DFT results

1. ZrTa2NbN4 (space group P-6m2), (11-20) surface, 7.5 Å film: r2SCAN+D3(BJ) surface energy per unit area 3.13 J/m²
2. MgScZr2 (space group P4mm), (110) surface, 6.7 Å film: GGA-PBEsol work function φ 3.53 eV
3. TiRu2Si (space group Fm-3m): PET-MAD-S 1.6 (machine-learned potential) cell volume per atom 13.2 Å³/atom
4. YSeF (space group P63/mmc), (10-10) surface, 3.5 Å film: GGA-PBEsol ionization potential 5.62 eV
5. La4Si2Sb (space group I-42d), Ni substituting for Si, 1 in 8: r²SCAN cell parameter a 9.524 Å, lattice parameter c 9.337 Å, average nearest-neighbor distance at the 8-coordinate dopant site 3.204 Å, ΔV/V (per-atom volumes) -0.427 %
6. TiWHf$_2$O$_8$ (space group Imm2), (100) facet, film 10.0 angstroms in thickness: r²SCAN mean nearest-neighbour distance 1.944 Å, film thickness measured between the outermost atomic centers 9.399 Å, shortest interatomic contact 1.759 Å
7. Al$_2$Mo (space group Cmcm), (001) facet, film 7.3 angstroms in thickness: HISS work function φ 4.06 eV
8. NiAs-type titanium(II) selenide, Se-site S (SSe), 1-in-18 replacement: GFN1-xTB (tight binding) electronic density of states near the Fermi level (within about 0.4 eV) 3.757 states/eV per atom
9. Sn$_2$Ni$_3$Cu$_2$ (space group Cm), (010) facet, film 5.8 angstroms in thickness: r²SCAN work function φ 4.33 eV
10. La$_4$PS$_3$ (space group I4/mmm): r2SCAN+D3(BJ)-ATM cell volume per atom 25.8 Å³/atom
11. In$_2$CaTe$_4$ (space group I422): GAM (remark: doubtful: it includes the strain energy of another functional's geometry) heat of formation -0.41 eV per atom
12. Nb$_5$Si$_4$ (space group P6$_3$/mcm), Si-site Ge (GeSi) (8-fold site), 1-in-16 replacement: SG4 substitution energy 0.66 eV